First-principles data

BN (space group F-43m), Cu on B's site, charge 0, spin 1, about C2v symmetry, nucleus: Cu with 4 N at 1.79 to 1.82 Å, part of the defect and with the most spin / HSE06 (remark: transition-metal guests' couplings missed their lab check; much of the isotropic part may be the PAW potential's error; the orbital term is left out, and may be large) / smallest-magnitude principal value of the ⁶³Cu hyperfine tensor: -97.5 MHz / middle-magnitude principal ⁶³Cu HFCC: -237 MHz / principal value of A(⁶³Cu) with the largest magnitude: -274 MHz / ⁶³Cu Fermi contact term due to core polarisation: -97.5 MHz
monoclinic HfO₂ (space group P2₁/c, #14), complex formed by hafnium-site tin and the copper interstitial (Sn_Hf–Cuᵢ), charge +2, spin 1/2, about C1 symmetry, nucleus: Cu with 4 O at 1.90 to 1.93 Å, 1 Sn at 2.53 Å and 1 Hf at 2.56 Å, part of the defect and with the most spin / HSE06 (remark: transition-metal guests' couplings missed their lab check; much of the isotropic part may be the PAW potential's error; the orbital term is left out, and may be large) / smallest-magnitude principal value of the ⁶³Cu hyperfine tensor: -103 MHz / middle-magnitude principal ⁶³Cu HFCC: -114 MHz / principal value of A(⁶³Cu) with the largest magnitude: -890 MHz / ⁶³Cu Fermi contact term due to core polarisation: -195 MHz